Computed values

| Formula | Case | Functional | Remark | Result |
|---|---|---|---|---|
| clean Ta-terminated θ-TaN(0001) | ordered monolayer of the carboxylic acid C13H26O2 (R-COOH → RCOO* + ½ H2, R = dodecyl) | optB88-vdW on rev-vdW-DF2 geometries | this kind of calculation missed its lab check; at one density or more, a carboxylate has bent over, and binds through its carbon too | energetically most favorable coverage on a per-molecule basis (out of 3.84, 4.48 and 5.38) 3.84 molecules/nm² |
| In on Al's site near the interface of Al2O3 on As-terminated In0.5Ga0.5As(001) | 1.3 Å into the amorphous Al2O3 from interface 1, the upper As-terminated (001) face of In0.5Ga0.5As against Al2O3, at a site bonded to 4 O | HISS | one site in one model; shallow levels aren't counted | thermodynamically stable charge state for all Fermi levels in the In$_{0.5}$Ga$_{0.5}$As gap 0.00 e |
| H–Ge(100)(2×1) with one Ge–H bond per dimer atom | Xe atom (no bond to the surface) of reacted XeF2 (split into Xe (with no bond to the surface) and 2 × F (on Ge)), coverage 0.78 per nm² | r²SCAN ΔSCF on r²SCAN+rVV10 geometries | its lab check passed, but had no case like this; other products may be lower | BE(Xe 3d5/2) relative to E$_{vac}$ of the surface prior to adsorption (single-line experimental calibration) 675.04 eV |
| NiAl(110) (clean surface) | W atom (bonded to O and 4 Cl, and to Ni of the surface) of intact adsorbed WOCl4, coverage 1.08 per nm² | r²SCAN ΔSCF on r²SCAN+rVV10 geometries | its lab check passed, but had no case like this; partly dissociated, with a bond stretched by over 18%; its calibration, in a metal, may not carry over; less sure for a transition metal in a compound | W 4f7/2 core-level binding energy (CLBE, Fermi-level reference, aligned to one measured peak) 32.87 eV |
| Co(iPr-amd)2 adsorbed on Co/Si-terminated CoSi(100) precovered with 14.1 Si per nm² | 1.56 nm² cell, iPr-amd: N,N'-diisopropylacetamidinate | rev-vdW-DF2 | - | net Bader charge of the adsorbate -0.22 e; work function change upon adsorption, ΔΦ -0.97 eV; highest harmonic wavenumber of the adsorbate 3088 1/cm |
| a-In–Ga–Zn–O with cation ratio In:Ga:Zn = 4:1:1 | Zn atom (bonded to 4 O; 3.54 Å from the defect) at interstitial H (charge +1; as a hydroxyl; nearest metals Ga at 2.7 Å, In at 2.7 Å, In at 2.8 Å, In at 2.9 Å and In at 3.0 Å) | DFT-r2SCAN | not checked against measurements; a learned potential made the glass; includes a lasting rearrangement of the glass; without the cell's charged background, about 0.2 eV higher per unit of positive charge; with the core hole its sign may differ | initial-state Zn 1s binding energy relative to the average for zinc in the defect-free film -0.11 eV; Zn 1s BE shift (initial state only, same atom, defective minus pristine) -0.23 eV |
| m-Hf$_{0.5}$Zr$_{0.5}$O$_{2}$ (001) slab in vacuum (P21/c, 2 cation layers) | Hf and Zr in alternate planes, with 2 × (O replaced by 2 F) on each face per 27 Å² cell | HSE06 on r²SCAN+rVV10 geometries | not checked against measurements; the bare film is only metastable | energy of the exchange reaction between the bare film and HF, evolving H$_{2}$O, per O replaced by 2 F (negative if exothermic) -2.300 eV; Δ(E$_{vac}$ − E$_{VBM}$) relative to the bare film (bulk VBM, mean of the two faces) 2.42 eV |
| monoclinic HfO$_{2}$ | Ca$_{\mathrm{Hf}}$–Si$_{\mathrm{Hf}}$ pair, charge -1, spin 1/2, about C1 symmetry, nucleus: Ca with 7 O at 2.19 to 2.78 Å, part of the defect, 2.78 Å from the atom with the most spin | PBEsol on HSE06 geometries | this charge is never the stable one | quadrupole coupling constant e²qQ/h of ⁴³Ca -5.77 MHz; integrated spin magnetization in the atom's Voronoi volume 0.004 electrons |
| amorphous In$_{3}$GaZn$_{2}$O$_{8}$ capped with amorphous HfO$_{2}$ | O atom (bonded to 1 H at 1.01 Å, 2 Hf at 2.27 to 2.33 Å and 1 In at 2.36 Å; bonded to the added H; 0.5 Å into the amorphous HfO2 from the interface) at an O vacancy with added 2 H (charge +4; at the interface) in a stack | r²SCAN ΔSCF on HSE06 geometries | atoms' shifts narrowly missed their lab check; one small model of the interface; includes a wider rearrangement of the stack; the passivant doesn't stay bonded at the defect | O 1s CLS vs. the same atom with the defect absent 1.96 eV |
| reaction Ru(acac)2(CO)* → Ru(acac)(CO)* + acac* on Ru(10-15) | acac: acetylacetonate | r²SCAN+rVV10//rev-vdW-DF2 | the same calculation in rev-vdW-DF2 missed its lab check; the barrier may be too low, as DFT didn't follow the whole path | transition-state energy relative to the adsorbed reactant 0.40 eV |
| vapor-phase oxidative addition (OA) step IrCl₃ + Si₂H₆ → Ir(SiH₃)₂Cl₃ | - | transition-state theory with Eckart tunneling on PW6B95-D3(BJ)//ωB97X-D3(BJ) | the same calculation in ωB97M-V missed its lab check on rates; in ωB97M-V at 300 °C it's limited by collisions, so only an upper bound; needs a change of spin, so may be far slower; overstated, as the saddle lies below the reactants; may be far slower at low pressure; strong spin-orbit coupling is left out | log10 of the HPL rate coefficient (cm³ molecule⁻¹ s⁻¹) on the triplet PES at 100 °C -9.5; log10 of the HPL rate coefficient (cm³ molecule⁻¹ s⁻¹) on the triplet PES at 200 °C -9.5; log10 of the HPL rate coefficient (cm³ molecule⁻¹ s⁻¹) on the triplet PES at 300 °C -9.4; log10 of the HPL rate coefficient (cm³ molecule⁻¹ s⁻¹) on the triplet PES at 400 °C -9.4 |
| low-density amorphous InGaZnO$_{4}$ (5.53 g/cm³) | O atom (neighbours Ga at 1.80 Å (which has 4 O), In at 2.13 Å (5 O), In at 2.20 Å (5 O); 2.74 Å from the defect) at an O vacancy (charge 0; the missing O was bonded to 2 In and 2 Ga; nearest metals Ga at 1.8 Å, In at 1.9 Å, Ga at 2.4 Å, In at 2.6 Å and Ga at 3.4 Å) | LAK with a full core hole on r²SCAN geometries | such values missed their lab check; a learned potential made the glass | shift in the O K-edge absorption threshold with respect to the same atom without the defect -0.01 eV; defect-induced shift of the same atom's O K-edge absorption centroid -0.27 eV |
| OH/H-terminated Si(100)-(2×1) (one of each per dimer, all OH on the same side of the row) after replacement of 0.8 OH per nm² by Cl | recoil ejection of SiCl from the surface, kick along the outward normal to the group SiCl as a whole, which has 3 Si-Si bonds to the surface and whose Si lies 2.10 Å below the highest atom, 1.18 nm² cell at 0 K | DFT-r2SCAN | Bader's method divides the host's own bonds unreliably | QTAIM charge of the kicked Si atom prior to the kick 0.63 e; pre-recoil average Bader net charge of the silicon atoms bonded to it 0.29 e |
| adsorbate-free Ta(110) surface | ordered monolayer of the alcohol C12H26O (R-OH → RO* + ½ H2, R = dodecyl), 4.35 molecules per nm², 1 per cell | rev-vdW-DF2 | this kind of calculation missed its lab check; such changes were mostly too negative | change in work function after coating (Δφ) -2.30 eV |
| reaction Ni(tmeda)(CH3)Cl* → Ni(tmeda)Cl* + CH3* on Al-terminated Ni2Al3(10-11) | tmeda: tetramethylethylenediamine | harmonic transition-state theory on optB88-vdW//rev-vdW-DF2 | the same calculation in rev-vdW-DF2 missed its lab check on barriers; a bond is so stretched that an adsorbate may be little more than its pieces | log10 of the forward rate coefficient in s⁻¹ at 200 °C 9.7; log10 of the forward rate coefficient in s⁻¹ at 300 °C 10.3; log10 of the forward rate coefficient in s⁻¹ at 400 °C 10.7 |
| outward diffusion of O at the stepped Ir(211) surface | the most weakly bound atom of an adsorbed layer of 15.1 O atoms/nm² (11 per cell), with the others left on the surface, from its most stable site up to 2.15 Å deep to that on the surface | r²SCAN+rVV10 + harmonic transition-state theory on rescaled rev-vdW-DF2 geometries and vibrations | not checked against measurements | base-10 logarithm of the rate constant in s⁻¹ at 200 °C -13.7; base-10 logarithm of the rate constant in s⁻¹ at 300 °C -9.0; base-10 logarithm of the rate constant in s⁻¹ at 400 °C -5.7 |
| SiH$_{2}$Cl$_{2}$ adsorbed on the N(CH$_{3}$)$_{2}$-precovered Si-terminated Mo$_{3}$Si(110) surface (3.7 N(CH$_{3}$)$_{2}$/nm²) | 1.35 nm² cell | rev-vdW-DF2 | the layer rearranges into a higher form than its reference, and a lower one may exist; the search may have missed a lower arrangement of the layer | shortest adsorbate-to-substrate Si–Mo bond distance 2.56 angstrom; d$_{min}$(Si_ads-Si_surf) 2.72 angstrom; shortest adsorbate-to-substrate H–Mo bond distance 1.82 angstrom; internal Cl-Si bond length of the adsorbate 2.13 angstrom; longest Si-H bond length in the adsorbate 1.71 angstrom |
| cubic O$_{3}$Y$_{2}$ | Zr$_{\mathrm{Y}}$–O$_{\mathrm{i}}$ pair, in its lowest form at each charge | DFT-r2SCAN | not checked against measurements | lowest of the three principal elastic dipole components, charge +1, Fermi level pinned to the VBM (positive = lattice dilation) -5.7 eV; middle eigenvalue of the elastic dipole tensor, charge state +1, E$_{F}$ at the valence band maximum (positive for lattice expansion) 1.5 eV; P$_{1}$ in the +1 charge state for E$_{F}$ = E$_{v}$ (elastic dipole principal values ordered P$_{1}$ ≥ P$_{2}$ ≥ P$_{3}$, positive for dilatation of the crystal) 5.9 eV |
| fifth transition state in the aqueous cleavage of the Ge-N bond of GeF3-NH2 (a cluster model of the oxidised surface of a nitride of Ge) by H2O2 (keeping its O-O bond) | 3 further explicit waters, etchant at 1 mol/L, associative path; at this point: Ge-N breaks and H transfer | ωB97M-V/SMD//B3LYP-D4 | - | Ge-N Wiberg bond order (bond to the leaving group) 0.11; q$_{IAO}$(central Ge) 1.82 e; IAO charge on the leaving N -0.83 e |
| bare GaAs(110) | etch step *GaF + F2(g) → *GaF-F + F (on 1 As), where F is shared with Ga (F2 splitting its F-F bond; once the site has reacted with 1 F2), 1.35 nm² cell | r²SCAN+rVV10 | the molecule first splits at other atoms; the saddle covers only a later part of the step; charges from the smooth valence density | Σq_Bader (gas-derived atoms, TS) -1.40 e |
| reaction MoCp(CO)2(NO)* → Mo(cyclo[CCHCHCHCH])(CO)2(NO)* + H* on Mo(321) | - | harmonic transition-state theory on RPBE//rev-vdW-DF2 | an adsorbate's ring lies on the surface, and has nearly left its metal; it probably has a faster way to split | log10 of the reverse rate coefficient in s⁻¹ per surface site at 300 °C, for unit coverages of the reacting species -2.7 |
| amorphous Ga-Zn oxide (Ga:Zn = 1:1) | 12 O atoms (those within 4 Å of the defect) at an O vacancy (charge 0; the missing O was bonded to 3 Ga; nearest metals Ga at 1.5 Å, Ga at 1.9 Å, Ga at 2.1 Å, Zn at 3.2 Å and Zn at 3.6 Å) | DFT-r2SCAN | not checked against measurements; a learned potential made the glass; includes a lasting rearrangement of the glass | site-averaged initial-state O 1s CLBE shift relative to the same sites without the defect -0.14 eV |
| activated complex through which GeCl$_{3}$CH$_{2}$CH$_{3}$ and Zn(C$_{2}$H$_{5}$)$_{2}$ exchange ligands in the gas phase to form GeCl$_{2}$(CH$_{2}$CH$_{3}$)$_{2}$ and Zn(C$_{2}$H$_{5}$)Cl | singlet path | ωB97X-D3(BJ) | - | bond-forming Zn···Cl distance 2.57 angstrom; Mayer bond order of the developing zinc–chlorine bond 0.32 |
| gas-phase reaction MoO$_{2}$(OH)Cl + H$_{2}$O → MoO$_{2}$(OH)$_{2}$ + HCl | - | transition-state theory with Eckart tunneling on CCSD(T)//ωB97X-D3(BJ) | the same calculation in ωB97M-V missed its lab check on rates; its basis overbinds saddles with such heavy atoms, so the barrier is probably too low | log10 rate constant (cm3 molecule-1 s-1, 100 °C, high-P limit) -20.4; log10 rate constant (cm3 molecule-1 s-1, 200 °C, high-P limit) -19.0; log10 rate constant (cm3 molecule-1 s-1, 300 °C, high-P limit) -18.1; log10 rate constant (cm3 molecule-1 s-1, 400 °C, high-P limit) -17.4 |